Calculated properties

LAK + defect scattering theory gives interstitial O next to a vacancy of Ca in CaSi2 in R-3m (in a hole beside the vacant site) (remark: not checked against measurements; probably only metastable against splitting into two defects) a direction-averaged residual resistivity per atomic percent in the dilute limit of 88.4 μΩ cm per at.%.

RPBE + defect scattering theory gives interstitial N next to a vacancy of Mo in Al8Mo3 in C2/m (vacancy on the 4i Mo site, cell with β = 101°) (remark: not checked against measurements; only the initial slope, as a whole at.% may add far less; may not be converged with the cell's size) a direction-averaged residual resistivity per atomic percent in the dilute limit of 4350 μΩ cm per at.%.